DFT results

amorphous InGaZnO4, O atom (bonded to 1 In and 2 Ga; 2.61 Å from the defect) at an O vacancy holding one H (charge -1; as H on metal; the missing O was bonded to 2 In and 1 Ga; nearest metals In at 1.9 Å, In at 2.5 Å, Ga at 3.1 Å, Ga at 3.7 Å and Ga at 3.8 Å) | LAK on r2SCAN geometries (remark: such values missed their lab check; a learned potential made the glass; it may ionize in a larger cell; metals trap two of the electrons, and in HSE06 such forms are almost never as stable as charge +1) | ¹⁷O NMR quadrupolar coupling parameter C_Q 6.53 MHz